DFT results

Q: What does TPSS give for Hf2SnGeO8 [Immm, no. 71] (remark: doubtful: it includes the strain energy of another functional's geometry)?
A: The energy of mixing from HfGeO4 and HfSnO4 in the Cmmm structure is 4.828 meV/atom.